Ti3Ag (space group #194) was studied in hybrid DFT (HSE06), where its density of states within about 0.4 eV of the Fermi level equals 0.861 states/eV per atom and its highest zone-centre vibration of the computed cell equals 275.4 cm⁻¹. Within DFT (r2SCAN), Ti5Nb (space group #191) is found to have a density of states within about 0.4 eV of the Fermi level of 1.149 states/eV per atom and a highest zone-centre vibration of the computed cell of 297.7 cm⁻¹. Within optB86b-vdW, Mg2MnRuAl2 (space group #65) is found to have a density of states within about 0.4 eV of the Fermi level of 0.608 states/eV per atom, a spin polarisation near the Fermi level of -35.65 % and a largest spin moment on one atom of 2.645 μB. Within DFT-LDA, Hf2ZrTi3N6 (space group #12) is found to have a density of states within about 0.4 eV of the Fermi level of 0.394 states/eV per atom. Ca2MnN2 (space group #12) was studied in SOGGA (remark: not the ground state), where its density of states within about 0.4 eV of the Fermi level equals 0.509 states/eV per atom, its spin polarisation near the Fermi level equals 33.28 % and its largest spin moment on one atom equals 0.845 μB. In experiments on unstrained MnN (θ, tetragonally distorted rocksalt, I4/mmm), the ordered moment is 3.3 μB (for Mn, 298 K, neutron powder diffraction). Within PBEsol+SOC, theta-manganese mononitride (+3% uniaxial deformation along [110]) is found to have a density of states within about 0.4 eV of the Fermi level of 0.437 states/eV per atom, a largest spin moment on one atom of 3.175 μB and a largest orbital moment on one atom, in size of 0.003 μB. vanadium trichloride (space group #167) was studied in PBEsol+SOC, where its density of states within about 0.4 eV of the Fermi level equals 0.646 states/eV per atom, its largest spin moment on one atom equals 1.907 μB and its largest orbital moment on one atom, in size equals 0.045 μB. Mg3HfZr5N3 (space group #8) was studied in hybrid DFT (HSE06), where its density of states within about 0.4 eV of the Fermi level equals 0.427 states/eV per atom.